Formula	Case	Functional	Remark	Result
Si₄O₅N₂/Si(001) interface	Si dangling bond (backed by three Si, a model of the Pb1 centre) near the interface, 1.0 Å into the Si from interface 2, total charge 0, reaction: Si-F → bare Si + F in a nearby bond	RPBE	one path at one site in one model; the bonds that change differ from those named; may include a change elsewhere in the stack; not checked against measurements	E_a,fwd 2.20 eV
O dangling bond (backbond to one Si) near the SiO₂/strained-Si₀.₇₅Ge₀.₂₅(110) interface, Si₀.₇₅Ge₀.₂₅ strained to Si	5.7 Å into the amorphous SiO2 from interface 1, total charge 0, reaction: O-H + H′2 → O-H′ + HH′	r2SCAN+rVV10	one path at one site in one model; the same calculation in HSE06 missed its lab check	E_a,fwd 2.72 eV; reverse energy barrier 2.72 eV; reaction energy ΔE_r (E_FS − E_IS) 0.00 eV